Ta6Ni7 [R-3m], (10-11) surface, 8.2 Å film by HSE06 hybrid DFT (remark: doubtful: it includes the strain energy of another functional's geometry) → specific surface energy 2.9 J/m²
Co1 Pt3 [I4/mmm], (100) slab, 5.7 Å thick film by r2SCAN meta-GGA → specific surface energy 2.1 J/m²
B1 Li1 Mg1 N2 [I-4m2], (100) slab, 3.8 Å thick film by rMS-RPBEl (remark: doubtful: it includes the strain energy of another functional's geometry) → specific surface energy 0.6 J/m²
Mg4CuGa [C2/c], (001) surface, 7.2 Å film by HSE06 hybrid DFT (remark: doubtful: it includes the strain energy of another functional's geometry) → specific surface energy 0.9 J/m²
Cs1 La1 S1 Te1 [R3m], (11-20) slab, 6.7 Å thick film by r2SCAN meta-GGA → specific surface energy 0.5 J/m²
Au2 Mo1 Ni1 [P4mm], (110) slab, 5.8 Å thick film by r2SCAN+rVV10 → specific surface energy 2.1 J/m²
Br1 F3 Pd1 Rb2 [Amm2], (110) slab, 5.4 Å thick film by r2SCAN meta-GGA (remark: doubtful: the cells may differ in a second way, such as a distortion that only some of them made, so their differences needn't come from the stated change) → specific surface energy 0.3 J/m²
Au1 La2 [Pnma], (001) slab, 9.4 Å thick film by HSE03 (remark: doubtful: it includes the strain energy of another functional's geometry) → specific surface energy 0.8 J/m²
ordered In0.4Al0.6P [C2], (100) slab, 8.9 Å thick film by MACE-MPA-0 (machine-learned potential) → specific surface energy 0.9 J/m²
S1 Sb2 Y3 [P-3m1], (10-10) slab, 7.2 Å thick film by DFT (PBEsol) → specific surface energy 1.4 J/m²
Au1 Cl1 Cs1 Rb1 [R3m], (11-20) slab, 12.0 Å thick film by PET-OMAD-S (machine-learned potential) → specific surface energy 0.2 J/m²
Co3 Ni4 V1 [I4/mmm], (100) slab, 3.4 Å thick film by MACE-MPA-0 (machine-learned potential) → specific surface energy 2.4 J/m²
Mn5ZnGa2 [I4/mmm], (100) surface, 5.6 Å film by MACE-MPA-0 (machine-learned potential) → specific surface energy 1.6 J/m²
Co1 Ni4 Pt2 [C2/m], (110) slab, 10.0 Å thick film by EAM (force field) → specific surface energy 2.6 J/m²
Bi2 Hf3 P2 Zr1 [P3m1], (11-20) slab, 9.5 Å thick film by HSE06 hybrid DFT (remark: doubtful: it includes the strain energy of another functional's geometry) → specific surface energy 1.5 J/m²
Cu1 Nb2 O6 [P-1], (100) slab, 14.6 Å thick film by DFT (PBEsol) (remark: not the ground state) → specific surface energy 0.8 J/m²
BaCuBiSe3 [P21/m], (010) surface, 6.2 Å film by N12 (remark: doubtful: it includes the strain energy of another functional's geometry) → specific surface energy 0.4 J/m²
S1 Sc1 Se1 [C2/m], (001) slab, 20.2 Å thick film by HSE06 hybrid DFT → specific surface energy 0.3 J/m²
Cs2 I6 Po1 [Fm-3m], (111) slab, 6.8 Å thick film by DFT (PBEsol) → specific surface energy 0.1 J/m²
Cu1 Ti1 Zr1 [P4/nmm], (100) slab, 7.6 Å thick film by TM (remark: doubtful: it includes the strain energy of another functional's geometry) → specific surface energy 2.4 J/m²
LiFeSn2O6 [C2/c], (001) surface, 11.0 Å film by LDA+U (remark: not the ground state; doubtful: it includes the strain energy of another functional's geometry) → specific surface energy 1.4 J/m²
Au3 Cu1 Ni2 Sn6 [P-31m], (11-20) slab, 7.2 Å thick film by r2SCAN meta-GGA → specific surface energy 0.9 J/m²
Ag2TeS [Cmc21], (100) surface, 4.4 Å film by r2SCAN meta-GGA → specific surface energy 0.3 J/m²
Mg4 Ni1 Rh1 [P4/mmm], (110) slab, 8.8 Å thick film by PET-OMat-S (machine-learned potential) → specific surface energy 1.2 J/m²